Formula  Case  Functional  Remark  Result
amorphous Si3N4 slab terminated by NH2 (4.3 nm⁻²) and NH (4.3 nm⁻²)  N atom (bonded to 2 C and Zr, and to Si of the surface) of intact adsorbed Zr(NMe2)4, θ = 0.86 nm⁻²  r²SCAN on r²SCAN+rVV10 geometries  one small patch, and a learned potential made the glass; the surface is metastable, as it has a lower form; partly dissociated, with a bond stretched by over 18%; a bond of the surface opens  net Bader charge of the nitrogen atom in the ground state -1.50 e; QTAIM charge of N in the presence of the core hole, including the hole's charge -1.33 e; adsorbate Bader electron gain in the core-hole state (overstates charge transfer) 0.17
amorphous HfO2 with 6.7×10¹⁴ OH/cm²  reaction SiMe2(NMe2)2 → SiMe2(NMe2)* + NMe2* (SiMe2(NMe2)2 = bis(dimethylamino)dimethylsilane), 10 Pa gas pressure, 1.19 nm² cell  transition-state theory on optB88-vdW//r²SCAN+rVV10  r2SCAN+rVV10 missed its lab check on sticking probabilities; one patch of a glass that a learned potential made; other bonds change too; the product can fall back, so it assumes a further step that takes 1 s; with estimated vibrations  log10 of the net rate per site in s⁻¹ at 150 °C, ignoring competing reactions -9.3; log10 of the net rate per site in s⁻¹ at 250 °C, ignoring competing reactions -10.9; log10 of the net rate per site in s⁻¹ at 350 °C, ignoring competing reactions -12.1; log10 of the net rate per site in s⁻¹ at 450 °C, ignoring competing reactions -12.9
w-AlN:La with La at 16.7% of cation sites  (0001) film, biaxial strain ε = +1%, one quasi-random cation arrangement in an Al40La8N48 cell  r2SCAN meta-GGA  not checked against measurements  a-axis length 3.283 Å; c 5.165 Å
amorphous SiO2 with one OH group to six Si (modelled as Si36O75H6)  one triplet O2 molecule, at one cell's lowest site, centred 3.2 Å from the nearest atom of the undisturbed glass, closest contact O to O 3.13 Å  r²SCAN+rVV10  not checked against measurements; the glass is a bond-switching model; the search can miss sites where the gas takes an electron or reacts  solution energy E_sol (gas-phase reference, negative = bound) -0.33 eV; ZPE correction to E_sol 0.02 eV
a-InZnO (In:Zn = 1:2)  O vacancy holding two H (charge +1; as two H on metals; the missing O was bonded to 1 In and 3 Zn; nearest metals Zn at 1.7 Å, In at 1.9 Å, Zn at 2.2 Å, Zn at 2.7 Å and In at 3.2 Å)  HSE06 on r²SCAN geometries  not checked against measurements; a learned potential made the glass; this form is never the stable one in HSE06  standard deviation of the full EPR spectrum due to In, Ga and H hyperfine splittings 32.0 mT; rms EPR linewidth ΔB_rms (whole pattern, In, Ga and H hyperfine structure, top-contributing nucleus left out) 14.4 mT; spin participation ratio (as a fraction of a cell of about 160 atoms) 0.060
aqueous [VO(H2O2)(O2)2]⁻ ion  roughly pentagonal pyramidal, singlet, ligand bound by 4 O and 1 OH, protonated at O and coordinated O; ligand, in any protonation state: peroxide  ωB97M-V/SMD//B3LYP-D4 with no outer waters  -  lowest Wiberg bond order from V to the ligand's O 0.68; highest Wiberg bond order from V to the ligand's O 0.74; Wiberg bond order from V to the ligand's OH 0.24; V–O(oxo) WBI 1.84
the gas-phase dissociation CH2FI → CH2I + F  -  B2GP-PLYP-D3(BJ)//ωB97X-D3(BJ)  not checked against measurements  bond dissociation energy D_0 4.52 eV
pristine Ru(0001)  bis(ethylcyclopentadienyl)ruthenium adsorbed on a full inhibitor layer of benzotriazole (bound by benzotriazole → C6H5N3*; 1.9 per nm²), less one molecule per cell,, 10 Pa gas pressure, 1.57 nm² cell  transition-state theory on optB88-vdW//r²SCAN+rVV10  not checked against measurements; with estimated vibrations  log10(equilibrium coverage) of the molecularly adsorbed species at 250 °C, as a fraction of sites and with reactions neglected -0.4
Hf0.5Zr0.5O2 (polar orthorhombic, Pca2_1) with Ca on 3.12% of cation sites and O-site vacancies of which 1.56% of O sites are compensating and 1.56% uncompensated  zero stress, single Zr16Hf15CaO62 SQS, homogeneous polarization switching via the tetragonal phase  r²SCAN+rVV10  this method missed its lab check; real films switch at far lower fields  intrinsic switching field from the maximum slope of the energy path, forward 8.9 MV/cm; intrinsic coercive field for backward switching, from the steepest slope of the energy path 8.7 MV/cm
P21/c ZrO2 with 3.12% of the cations replaced by Lu and 3.12% by Nb  zero stress, one Zr30LuNbO64 special quasirandom structure (SQS)  r²SCAN+rVV10  -  average AIM (Bader) charge of Lu 2.21 e; average AIM (Bader) charge of Zr 2.68 e; average AIM (Bader) charge of Nb 2.88 e; average AIM (Bader) charge of O -1.34 e
the reactant complex of the gas-phase reaction HfCl4 + Si(O)(OSiH3)2 → Hf(OSiCl(OSiH3)2)Cl3  singlet; second reactant: a molecular model of a silanone, which is an Si=O; surface modeled: silica  ωB97M-V//ωB97X-D3(BJ)  not checked against measurements  enthalpy change from the free reactants at 298 K -98.1 kJ/mol
gas-phase dissociation P(vinyl)2 → P(vinyl) + C2H3  -  ωB97M-V//ωB97X-D3(BJ)  not checked against measurements  bond dissociation energy D_0 3.18 eV